Within DD-PBE0, a single H atom trapped in an O vacancy in amorphous InGaZnO4, cooled at 270 K/ps (remark: a learned potential made the glass; not checked against measurements; leaves out sites that trap nothing; some of its traps are shallow in r2SCAN, and may ionise in a larger cell) is found to have a standard deviation over sites of the transition level (+1/-1) of 0.39 eV and a standard deviation over sites of the transition level (+1/-1, after any downhill hop at each charge) of 0.34 eV.